| Compound | Space group | Method | Volume [Å³/atom] |
|---|---|---|---|
| SnI₂ | P3̄m1, No. 164 | HSE06+D3 | 39 |